Calculated properties

| crystal | system | theory | remark | result |
|---|---|---|---|---|
| a-InGaZnO (In:Ga:Zn = 3:1:2) | Ga atom (neighbours O at 1.86, 1.88, 1.94 and 2.30 Å; nearest metal Ga at 2.97 Å; 1.69 Å from the defect) with the most spin in its sphere at an O vacancy with one H 2.7 Å away (charge 0; as H on metal; the missing O was bonded to 1 In, 1 Ga and 2 Zn; the metals nearest to the vacant site are Ga at 1.7 Å, In at 2.0 Å, Zn at 2.8 Å, Zn at 3.0 Å and Zn at 3.0 Å) | LAK on r2SCAN geometries | a learned potential made the glass; it may ionize in a larger cell; this form is never the stable one in HSE06 | s-like net spin within the atom's PAW radius 0.098 electrons; n_p↑ − n_p↓ within the atomic PAW sphere 0.100 electrons; on-site d spin population (PAW sphere) 0.007 electrons |
| elementary step SiH₂Cl₂* → SiH₂Cl* + Cl* on the Cl-precovered (9.0 per nm²) Si-terminated CoSi₂(111) surface | in-plane cell area 1.12 nm² | harmonic transition-state theory on optB88-vdW//rev-vdW-DF2 | the same calculation in rev-vdW-DF2 missed its lab check on clean surfaces' barriers; the surface itself rearranges; the layer rearranges into a higher form than its reference, and a lower one may exist; the barrier may be too high, as the path starts above the reactants' lowest state; may include a further rebuilding of the surface | log10 of the reverse rate coefficient in s⁻¹ per surface site at 300 °C, for unit coverages of the reacting species -6.5 |
| Q³ α-cristobalite SiO₂(101) surface (4.9 SiOH nm⁻²) | band of the bend of OH bonded to Si (mixed with the Si-O stretch of OH bonded to Si; motion of the slab's own bonds; the lower in wavenumber of 2 such; one mode per cell) at the reacting site before the step Hf-O-H* + SiMe3(NMe2) → Hf-O-SiMe3* + HNMe2 (earlier: HfCl4 binds at O-H and loses Cl as HCl, then H2O replaces the grafted group's Cl with OH, releasing HCl (three times)), in-plane cell area of 1.6 nm² | r2SCAN+rVV10 | such values missed their lab check in r2SCAN+rVV10 | harmonic frequency ω 985 cm-1 |
| a-Ga-Zn-O (cation ratio Ga:Zn = 1:2) | O atom (bonded to 4 Zn; 3.83 Å from the defect) at interstitial H (charge -1; as H on metal; nearest metals Zn at 1.6 Å, Zn at 1.6 Å, Ga at 3.0 Å, Zn at 3.5 Å and Zn at 3.6 Å) | LAK on r2SCAN geometries | such values missed their lab check; a learned potential made the glass; usually not the lowest form at this charge; includes a lasting rearrangement of the glass | nuclear quadrupole coupling constant C_Q of ¹⁷O 0.91 MHz |